Within r²SCAN+rVV10, a (001) slab of tetragonal ZnGaAlTe4 in I-4 (terminated by a half layer of Ga over 2 Te, from the bulk band edges) is found to have an electron affinity of 3.73 eV.